Calculated properties

crystal	space group	case	functional	remark	result
beta-V2O5	-	nanosheet, 2-layer slab	PBE+D3(BJ)	-	average nearest-neighbor distance 1.705 Å; vertical height h between the lowest and highest atoms 14.40 Å; avg. interlayer spacing 7.312 Å
InGa2Sb2Bi(11-20) slab	P3m1	film thickness 6.7 Å	DFT-PBEsol	doubtful	DOS near EF (about ±0.2 eV) 0.091 states/eV per atom
Ge2Si	P3m1	neutral Si vacancy (site 2 of 2), +4.5% equibiaxial strain in (0001) ∥ cubic {111}, supercell size: 24 atoms, μ at the Ge-rich limit	DFT-PBEsol	-	defect formation enthalpy ΔHf 2.43 eV
BiSb3Se2Te4	R3m	Sn atom occupying a Sb lattice site (site 1 of 3), 16.7% Sn substitution	PBE+D3(BJ)	-	lattice parameter along the a axis 4.200 Å; unit-cell parameter c 58.87 Å; mean dopant-site bond length (CN = 6) 3.054 Å; change in cell volume per atom -0.462 %
YTeCl	P63mc	(11-20) surface, 6.4 Å film	HSE06@PBE	-	computed Eg 2.60 eV
ordered SnAs0.75P0.25	Pm-3m	-	PBE+D3(BJ)	-	formation energy from the elements -0.10 eV per atom
Ga2AlAs3	Imm2	-	HSE06@PBE	-	computed Eg 1.62 eV
CdHgSeTe	R3m	-	Stillinger-Weber (force field)	-	atomic volume 30.9 Å3/atom